Computed values

| formula | space group | system | theory | remark | result |
|---|---|---|---|---|---|
| Al5InN4As2 | R3 | +2.4% isotropic strain within the (0001) plane | DFT (PBEsol) | - | static dielectric constant ε0 14 |
| Mg5BaP4 | P-3m1 | +2.25% [1-100] uniaxial strain | r2SCAN meta-GGA | - | elastic strain energy 2.366 meV/atom; longitudinal stress in uniaxial tension (+) or compression (−) 1.504 GPa |
| NiTa | P4/nmm | - | HISS | without LO-TO splitting | ω_max(Γ) 242 1/cm |
| Lu2Ba3O6 | I4/mmm | - | r2SCAN+D3(BJ)-ATM | - | E_f -3.3 eV per atom |